Computed values

Sr₂GaGeP in P2₁/m | r2SCAN+rVV10 | electron effective mass along b 0.31 m₀ | m_e* at 20° from [101] 0.44 m₀ | m_e* at 7° from [10−1] 1.3 m₀